{"formula": "O vacancy with 2 added F atoms near the amorphous Al2O3/amorphous InGaZnO4 interface", "case": "z = 2.5 Å into amorphous InGaZnO4, with z = 0 at interface 2", "xc": "HISS", "remark": "one site in one model; a nearby site is lower; a lower state of another sort isn't counted; a lower structure may be missing; not checked against measurements", "energy change on passivation, atoms exchanged with F2 molecules, Fermi level at midgap of amorphous InGaZnO4 (negative if exothermic) [eV]": -5.54, "passivation reaction energy using 2 HF as the source and giving off H2 (negative for exothermic), with E_F at mid-gap of amorphous InGaZnO4 [eV]": 0.54}
{"formula": "amorphous SiO2 with 4.1 OH per nm²", "case": "reaction O-H* + SiH3(NSi2H6) → O-SiH3* + disilazane, 1.45 nm² cell", "xc": "optB88-vdW//r2SCAN+rVV10", "remark": "r2SCAN+rVV10 missed its lab check on barriers; one patch of a glass that a learned potential made; the slab has a lower form", "ΔE‡ (from the adsorbed state) [eV]": 0.63, "transition-state level, with the zero of energy at the separated reactants [eV]": -0.32}
{"formula": "F at the coincidence boundary between Mo (001) and TiN (001)", "case": "one solute per 0.79 nm² of interface, lattice-matched at 8:9 surface cells with a 45° twist, mismatch strain of -0.7% and -0.7% taken up by TiN", "xc": "PBEsol", "remark": "the same calculation in r2SCAN missed its lab check; an idealized interface, with no sites tried inside the TiN", "change in ideal work of separation per segregant atom, Rice-Wang thermodynamic model, segregant on the Mo fracture surface (negative if embrittling) [eV]": -2.23}
{"formula": "NiSi", "sg": "Pnma", "case": "chlorine hopping between interstitial positions, Cl on the Si site with that atom kicked out in the ground state, along the fastest diffusion direction, [010]", "xc": "r2SCAN + harmonic transition-state theory", "remark": "not checked against measurements; the small cell strains the interstitial, raising its energy; the small cell strains the saddle, raising its energy; one saddle of the network is mostly a move of host atoms, with an assumed prefactor; an unconverged hop may be higher; a lower path may have been missed; most of the impurity would be trapped at vacancies, so a measured diffusivity would be lower; reaching this path from the most stable site may cost more", "log10 of the diffusion coefficient in m²/s at 100 °C": -28.9, "log10 of the diffusion coefficient in m²/s at 400 °C": -19.0, "log10 of the diffusion coefficient in m²/s at 800 °C": -14.4, "diffusion E_a (local Arrhenius slope, 400 °C) [eV]": 1.65, "log10 of the diffusion pre-exponential factor D_0 (m²/s) at 400 °C": -6.7}
{"formula": "rutile (TiO2)", "case": "titanium-site copper (Cu_Ti), charge +2, spin 5/2, about C1 symmetry, nucleus: O with 3 Ti at 1.92 to 2.09 Å, 3.49 Å from the atom with the most spin, mean of 2 alike", "xc": "r2SCAN on HSE06 geometries", "remark": "a lower, rearranged state exists; in a test radical the isotropic part was over 25% off the all-electron value", "isotropic hyperfine parameter a for ¹⁷O [MHz]": -3.45, "uniaxial hyperfine constant b of the oxygen-17 nucleus (A∥ = a + 2b) [MHz]": 1.46}
{"formula": "polar Pca2₁ phase of ZrO2 with 3.12 cat.% Ca and compensating vacancies on 1.56% of O sites", "case": "(001) epitaxial film, biaxial strain of 0%, alloy modelled by one Zr31CaO63 SQS, spatially uniform switching via a tetragonal structure", "xc": "LDA", "remark": "the same calculation in r2SCAN+rVV10 missed its lab check; real films switch at far lower fields", "E_c,int from the path's maximum slope, forward direction [MV/cm]": 7.7, "intrinsic E_c from the steepest slope of the path (backward) [MV/cm]": 5.7}
{"formula": "gas-phase abstraction Rh(cod)Cp + OH → Rh(cyclo[CH2CH2CHCHCH2CHCHCH])Cp + H2O", "case": "cod: 1,5-cyclooctadiene", "xc": "transition-state theory with Eckart tunneling on ωB97M-V//ωB97X-D3(BJ)", "remark": "not checked against measurements", "log10 k_HPL at 100 °C (k in cm³/molecule/s)": -13.7, "log10 k_HPL at 200 °C (k in cm³/molecule/s)": -13.6, "log10 k_HPL at 300 °C (k in cm³/molecule/s)": -13.4, "log10 k_HPL at 400 °C (k in cm³/molecule/s)": -13.3}
{"formula": "GaN", "sg": "P63mc", "case": "Mn substituting for Ga at a c-type threading screw dislocation (TSD), [0001] Burgers vector, [0001] line, energetically preferred core among those found, defect–defect distance along the line 10.4 Å", "xc": "HSE06 on r2SCAN geometries", "remark": "the same calculation in r2SCAN missed its lab check in Si", "E_b to the dislocation (E_b > 0 attractive), E_F at midgap, q_core = +1, q_bulk = 0 [eV]": 1.76, "defect–dislocation interaction energy at defect charge q = +1, with attraction counted as positive [eV]": 2.52, "defect–dislocation interaction energy at defect charge q = 0, with attraction counted as positive [eV]": 1.50, "defect–dislocation interaction energy at defect charge q = -1, with attraction counted as positive [eV]": 1.05}